Simulation summary

When MgPdAgIn (space group F-43m, No. 216) is calculated with MACE-MPA-0 (machine-learned potential) (remark: without LO-TO splitting), the ω_max(Γ) is 201 1/cm.

When Sr2SbI (space group R-3m, No. 166) is calculated with r²SCAN (remark: without LO-TO splitting), the ω_max(Γ) is 138 1/cm.

We ran PET-OMAD-S (machine-learned potential) on La3Sn (space group I4/mmm, No. 139) (remark: without LO-TO splitting) and found that its ω_max(Γ) is 109 1/cm.

When HgGa2Se4 (space group P-42m) is calculated with GGA-PBEsol (remark: without LO-TO splitting), the ω_max(Γ) is 260 1/cm.

When Mg3Sr3As4P2 (space group P-62m) is calculated with GGA-PBEsol (remark: without LO-TO splitting), the ω_max(Γ) is 395 1/cm.

We ran WC on ordered SrSe0.25Te0.75 (space group Cmmm, No. 65) (remark: without LO-TO splitting) and found that its ω_max(Γ) is 159 1/cm.

When In2SiS (space group R-3m, No. 166) is calculated with HSE (remark: without LO-TO splitting), the ω_max(Γ) is 253 1/cm.

We ran GGA-PBEsol on MgRuIrGe (space group F-43m) (remark: without LO-TO splitting) and found that its ω_max(Γ) is 351 1/cm.

We ran GGA-PBEsol on GaAl4P2As3 (space group I-4m2, No. 119) (uniaxial ε_[110] = +1.5%, ε_⊥ = 0) (remark: without LO-TO splitting) and found that its ω_max(Γ) is 421 1/cm.

When SiGeO4 (space group I41md) is calculated with GGA-PBEsol (remark: without LO-TO splitting), the ω_max(Γ) is 878 1/cm.

We ran optB88-vdW on ordered Cd0.5Hg0.5S (space group I-42d, No. 122) (remark: without LO-TO splitting) and found that its ω_max(Γ) is 285 1/cm.

When CdAl2SeTe3 (space group P1) (on the lattice of ZnAl2SeTe3) is calculated with GGA-PBEsol (remark: without LO-TO splitting), the ω_max(Γ) is 362 1/cm.